We ran r2SCAN on ScMgFe4 in #216 and found that its Sc-3d N(EF) per eV per Sc atom is 0.45 and its Fe-3d N(EF) per eV per Fe atom is 0.67. When Ti2AuAl2 in #127 is calculated with r2SCAN, the imaginary part of the interband dielectric function at 0.5 eV is 41, the imaginary part of the interband dielectric function at 0.75 eV is 38, the imaginary part of the interband dielectric function at 1 eV is 28, the imaginary part of the interband dielectric function at 1.25 eV is 25, the imaginary part of the interband dielectric function at 1.5 eV is 26 and the imaginary part of the interband dielectric function at 2 eV is 23. When Ca2Mn2N3 in #12 is calculated with r2SCAN, the compression modulus is 108 GPa. When Sr2MnTe3 in #62 is calculated with r2SCAN+rVV10, the stiffness coefficient c11 is 51.6 GPa, the stiffness coefficient c12 is 25.3 GPa, the stiffness coefficient c13 is 27.8 GPa, the stiffness coefficient c22 is 65.7 GPa, the stiffness coefficient c23 is 21.6 GPa and the stiffness coefficient c33 is 58.7 GPa. We ran r2SCAN+rVV10 shifted to the HSE06 gap on C17H13ClO2 in #4 and found that its refractive index n (λ → ∞) is 1.79, its high-frequency dielectric constant is 3.21, its refractive index at a wavelength of 589 nm is 1.84, its long-wavelength birefringence is 0.186, its birefringence at a wavelength of 589 nm is 0.218 and its Abbe number Vd is 20. When RbCr2PaO8 in #12 is calculated with r2SCAN, the total magnetic moment per atom is 0.17 μ_B/atom. We ran r2SCAN on Sr2TiSnO6 in #225 and found that its average Sr Bader charge is 1.64 e, its average Ti Bader charge is 2.36 e, its average Sn Bader charge is 2.59 e and its average O Bader charge is -1.37 e. When Sc2GaGe in #38 is calculated with r2SCAN, the imaginary part of the interband dielectric function at 0.5 eV is 32, the imaginary part of the interband dielectric function at 0.75 eV is 31, the imaginary part of the interband dielectric function at 1 eV is 17, the imaginary part of the interband dielectric function at 1.25 eV is 9.2, the imaginary part of the interband dielectric function at 1.5 eV is 15 and the imaginary part of the interband dielectric function at 2 eV is 12. We ran r2SCAN on NaIO2F2 in #63 and found that its B/G ratio is 2.28, its longitudinal sound velocity is 3.57 km/s, its transverse speed of sound is 1.88 km/s, its average elastic wave velocity vm is 2.10 km/s, its Debye temp. is 251 K and its lower limit of lattice thermal conductivity is 0.66 W m-1 K-1. We ran r2SCAN on Sc2IO6 in #136 and found that its shortest I–O distance is 1.99 angstrom and its shortest Sc–O distance is 2.10 angstrom. We ran r2SCAN on Sr2Y2Si2O in I4/mmm and found that its compression modulus is 61 GPa. We ran r2SCAN on LaOBr in P4/nmm and found that its CBM effective mass is 0.88 m₀. When Ca4Rh7Bi6 in #229 is calculated with r2SCAN, the shear modulus of elasticity is 52.8 GPa, the elastic modulus (E) is 134 GPa, the Poisson ratio is 0.27, the density ρ is 9.90 g/cc, the hydrostatic bulk modulus is 96.9 GPa and the universal anisotropy index A^U is 0.00. We ran r2SCAN on ZrRuRhAl in #216 and found that its volume per atom is 15.4 Å³ per atom. We ran r2SCAN on Na2Cu2TeSe in P-6m2 and found that its number of electrons in occupied 4p states per Se atom is 5.1 and its occupied Se 4p band centre relative to the VBM is -3.90 eV. We ran r2SCAN on YbYGe2O7 in C2 and found that its average Yb Bader charge is 2.22 e, its average Y Bader charge is 2.31 e, its average Ge Bader charge is 2.51 e and its average O Bader charge is -1.36 e. We ran r2SCAN+rVV10 on CsScGeS3 in #11 and found that its volume per atom is 26.8 Å³ per atom. We ran r2SCAN+rVV10 on C14H9IN4O2 in #4 and found that its E_form is 0.07 eV atom⁻¹. When Y6P2NS3 in C2/m is calculated with r2SCAN, the Y-4d N(EF) per eV per Y atom is 0.50, the P-3p N(EF) per eV per P atom is 0.079, the N-2p N(EF) per eV per N atom is 0.050 and the S-3p N(EF) per eV per S atom is 0.071. When Ti4NbN in #15 is calculated with r2SCAN (remark: metallic, and in good metals electrons carry most of the heat), the B/G ratio is 2.85, the longitudinal sound velocity is 6.35 km/s, the transverse speed of sound is 3.11 km/s, the average elastic wave velocity vm is 3.49 km/s, the Debye temp. is 419 K and the lower limit of lattice thermal conductivity is 1.1 W m-1 K-1. When IrAgIn4 in #140 is calculated with r2SCAN, the average Bader volume of Ir is 22.3 Å^3, the average Bader volume of Ag is 19.6 Å^3 and the average Bader volume of In is 21.3 Å^3. We ran r2SCAN on NaBeZnAs2 in #12 and found that its number of electrons in occupied 3d states per Zn atom is 10, its occupied Zn 3d band centre relative to the VBM is -7.85 eV, its number of electrons in occupied 4s states per As atom is 1.6, its occupied As 4s band centre relative to the VBM is -11.40 eV, its number of electrons in occupied 4p states per As atom is 4.1 and its occupied As 4p band centre relative to the VBM is -3.40 eV. We ran r2SCAN on Pd2Pt8Ga in #12 and found that its electronic DOS at the Fermi energy is 1.07 per eV per atom. When triiron silicide (Fe3Si) in #225 is calculated with r2SCAN, the R(450 nm) is 55 %, the R(550 nm) is 63 %, the R(633 nm) is 63 % and the R(650 nm) is 60 %. We ran r2SCAN shifted to the HSE06 gap on Rb2KIrO6 in #225 and found that its optical absorption coefficient for vertical transitions at a wavelength of 589 nm is 2.2 per μm and its photovoltaic efficiency limit of a 0.5 μm film from direct optical transitions is 21.5 %. We ran r2SCAN on La2Ag4InSn3 in #115 and found that its Sn-5p N(EF) per eV per Sn atom is 0.41. We ran r2SCAN on YAg6In6 in Immm and found that its colour parameter L* is 86, its a* is -1, its CIELAB b* (+ yellow, − blue) is 0.00 and its chroma C* is 1. When C14H14Br4O5 in #2 is calculated with HSE06, the calculated VBM–CBM gap is 4.56 eV. When SrMg9Ag3 in C2/m is calculated with r2SCAN, the R(450 nm) is 74 %, the R(550 nm) is 77 %, the R(633 nm) is 77 % and the R(650 nm) is 77 %. We ran r2SCAN on BaGaAl in #5 and found that its unscreened plasma energy of the conduction electrons is 3.10 eV, its lowest principal unscreened plasma frequency is 2.59 eV, its energy of the lowest-lying plasmon is 10.37 eV, its solar absorptance at zero transmittance is 51 %, its T_lum (film thickness 10 nm) is 24 % and its spectral width of the indefinite-permittivity range is 0.00 eV. We ran r2SCAN+U on La2NiCoO6 in #14 and found that its CBM effective mass is 1.00 m₀. We ran r2SCAN on Ca3Au2Ge in #65 and found that its imaginary part of the interband dielectric function at 0.5 eV is 77, its imaginary part of the interband dielectric function at 0.75 eV is 39, its imaginary part of the interband dielectric function at 1 eV is 25, its imaginary part of the interband dielectric function at 1.25 eV is 19, its imaginary part of the interband dielectric function at 1.5 eV is 14 and its imaginary part of the interband dielectric function at 2 eV is 9.2.